Within rev-vdW-DF2, the dissociation of Mo(CH<sub>2</sub>CHCHCH<sub>2</sub>)<sub>3</sub>* into Mo(CH<sub>2</sub>CHCHCH<sub>2</sub>)<sub>2</sub>* and CH<sub>2</sub>CHCHCH<sub>2</sub>* on the Mo(110) surface precovered with CH<sub>2</sub>CHCHCH<sub>2</sub> at 1.7 nm⁻² (cell cross-section 1.75 nm^2) (remark: this method missed its lab check on clean surfaces' barriers; the barrier may be far too high, as the path may not begin at the reactant's lowest pose; a lower path, on which other bonds change too, may exist; any barrier to entering the layer is left out; only an estimate, as no saddle converged) is found to have a transition-state energy relative to the gas-phase reactant of -1.34 eV.
the reaction RuCp2* → Ru(Cp)* + (Cp)* on Ru(10-15) precovered with 8.9 O per nm² (cell cross-section 1.69 nm^2) was studied in optB88-vdW//rev-vdW-DF2 (remark: the same calculation in rev-vdW-DF2 missed its lab check on clean surfaces' barriers; the layer has a lower arrangement that the search missed; the layer rearranges into a higher form than its reference, and a lower one may exist; the search may have missed a lower arrangement of the layer), where its transition-state energy relative to the gas-phase reactant equals -1.79 eV and its TS energy shift, covered minus clean surface, gas-referenced equals 1.29 eV.